Simulation summary

Within DFT (r2SCAN), ordered W0.5Mo0.5Si2 (C2/m) is found to have a mean density of states in a window of roughly ±0.4 eV centred on E_F of 0.095 states/eV per atom.

Within vdW-DF2, ordered Zr0.4Ti0.6N (R-3m) is found to have a mean density of states in a window of roughly ±0.4 eV centred on E_F of 0.396 states/eV per atom.

Within DFT-PBE, LiPd2Sb (Fm-3m) is found to have a mean density of states in a window of roughly ±0.4 eV centred on E_F of 0.439 states/eV per atom.

Within DFT-PBE, beta-Nb2N is found to have a mean density of states in a window of roughly ±0.4 eV centred on E_F of 0.414 states/eV per atom.

Within DFT (r2SCAN), a neutral magnesium-site vacancy (6-fold site) in CaMg2 (P63/mmc) (36-site supercell) is found to have a mean density of states in a window of roughly ±0.4 eV centred on E_F of 0.615 states/eV per atom.

An indium dopant on a gold site (next to 6 Ga and 3 Mg) in MgAuGa (P-62m) (16.7% In doping) was studied in DFT-PBE, where its mean density of states in a window of roughly ±0.4 eV centred on E_F equals 0.341 states/eV per atom.

Pt (Fm-3m) was studied in RPBE, where its mean density of states in a window of roughly ±0.4 eV centred on E_F equals 1.583 states/eV per atom.

A germanium dopant on a silicon site (6-fold site) in NbReSi (P31m) (substitution level 1/9) was studied in DFT-PBEsol, where its mean density of states in a window of roughly ±0.4 eV centred on E_F equals 0.498 states/eV per atom.

A neutral tungsten antisite on the tantalum site in TaNbW5Mo (R3m) (32-site supercell) was studied in DFT-PBEsol, where its mean density of states in a window of roughly ±0.4 eV centred on E_F equals 0.432 states/eV per atom.

LiFeP (P4/nmm) was studied in rev-vdW-DF2, where its mean density of states in a window of roughly ±0.4 eV centred on E_F equals 0.507 states/eV per atom.

Mg4PbP2As2 (P4/mmm) was studied in DFT-PBEsol (remark: doubtful), where its mean density of states in a window of roughly ±0.4 eV centred on E_F equals 0.475 states/eV per atom.

IrCu2 (P-3m1) (-1.5% biaxial strain in the (0001) plane ({111} of the parent cubic lattice)) was studied in vdW-DF2, where its mean density of states in a window of roughly ±0.4 eV centred on E_F equals 0.646 states/eV per atom.

A tantalum dopant on a niobium site (site 2 of 2) in NbSiC2 (P63mc) (8.33% Ta doping) was studied in DFT-PBEsol, where its mean density of states in a window of roughly ±0.4 eV centred on E_F equals 0.400 states/eV per atom.

A neutral As vacancy in Pb2Pd3As (R-3m) (24-atom cell) was studied in DFT-PBE, where its mean density of states in a window of roughly ±0.4 eV centred on E_F equals 0.511 states/eV per atom.

Within r2SCAN+SOC, HfTaTe4 (P2/m) is found to have a mean density of states in a window of roughly ±0.4 eV centred on E_F of 0.470 states/eV per atom.

TiW2HfSi4 (Pmm2) was studied in revPBE, where its mean density of states in a window of roughly ±0.4 eV centred on E_F equals 0.474 states/eV per atom.

Within DFT-PBEsol, a neutral tin-site vacancy in AgSn2 (Fm-3m) (24-site supercell) is found to have a mean density of states in a window of roughly ±0.4 eV centred on E_F of 0.457 states/eV per atom.

The neutral oxygen interstitial in LaHg2 (P6/mmm) (36-atom supercell at -1% (0001) epitaxial strain) was studied in r2SCAN+D4, where its mean density of states in a window of roughly ±0.4 eV centred on E_F equals 0.620 states/eV per atom.

CuO (P42/mmc) was studied in r2SCAN+D3(BJ), where its mean density of states in a window of roughly ±0.4 eV centred on E_F equals 0.573 states/eV per atom.

Within DFT-PBEsol, the neutral nitrogen interstitial in Ag3Al4 (I4/mmm) (35-site supercell) is found to have a mean density of states in a window of roughly ±0.4 eV centred on E_F of 0.336 states/eV per atom.

Within MS2, Fe substituting for Ir in TaIrSi (Pnma) (1 in 8) is found to have a mean density of states in a window of roughly ±0.4 eV centred on E_F of 0.349 states/eV per atom.

Within DFT-PBEsol, a nitrogen dopant on a carbon site (next to 3 Si and 1 Sn) in Sn2Si3C4Ge (P3m1) (substitution level 1/16) is found to have a mean density of states in a window of roughly ±0.4 eV centred on E_F of 0.133 states/eV per atom.

Within DFT (LDA), a neutral silicon-site vacancy (4-fold site) in GeSi2C2Sn (P3m1) (24-site supercell) is found to have a mean density of states in a window of roughly ±0.4 eV centred on E_F of 0.204 states/eV per atom.

Within DFT (r2SCAN), TaNbTe4Se4 (P2) is found to have a mean density of states in a window of roughly ±0.4 eV centred on E_F of 0.281 states/eV per atom and an energy of mixing ΔE_mix (reference states: TaNbTe8 and TaNbSe8, both in space group P422) of -5.581 meV/atom.

A nickel dopant on a platinum site (next to 8 Co, 2 Pd and 2 Pt) in Co4Pt3Pd (Cmmm) (16.7% Ni doping) was studied in TPSS, where its mean density of states in a window of roughly ±0.4 eV centred on E_F equals 1.066 states/eV per atom, its spin polarisation in the vicinity of the Fermi level equals -63.87 %, its net magnetic moment of the simulation cell (spin only) equals 18.07 μB and its highest spin magnetic moment among all atomic sites equals 1.855 μB.

Within DFT-PBE, Sr2Pd4As2SbP (P4mm) is found to have a mean density of states in a window of roughly ±0.4 eV centred on E_F of 0.427 states/eV per atom.

Within DFT (r2SCAN), Fe (I4/mmm) (+3% biaxial strain in the (001) plane) is found to have a mean density of states in a window of roughly ±0.4 eV centred on E_F of 0.716 states/eV per atom, a spin polarisation in the vicinity of the Fermi level of -63.35 % and a highest spin magnetic moment among all atomic sites of 2.722 μB. Experiment gives unstrained Fe (γ (fcc)) an ordered moment of 0.7 μB (for Fe, precipitates in fcc copper, 1.5-4.6 K, neutron diffraction).

Ti substituting for Nb (next to 12 Co and 4 Nb) in TaNb3Co8 (P-4m2) (1 in 6) was studied in PW91, where its mean density of states in a window of roughly ±0.4 eV centred on E_F equals 1.423 states/eV per atom.

Within DFT-PBEsol, a scandium dopant on a titanium site in TiTaC (Imma) (substitution level 1/8) is found to have a mean density of states in a window of roughly ±0.4 eV centred on E_F of 0.634 states/eV per atom.

W substituting for Mo in β-MoGe2 (I4/mmm) (1 in 9) was studied in DFT-PBE, where its mean density of states in a window of roughly ±0.4 eV centred on E_F equals 0.272 states/eV per atom.

Within vdW-DF-cx, MoTiSe2Te2 (P3m1) is found to have a mean density of states in a window of roughly ±0.4 eV centred on E_F of 0.391 states/eV per atom.

Within DFT-PBE, Ti2HgSn (Pmmm) is found to have a mean density of states in a window of roughly ±0.4 eV centred on E_F of 0.822 states/eV per atom.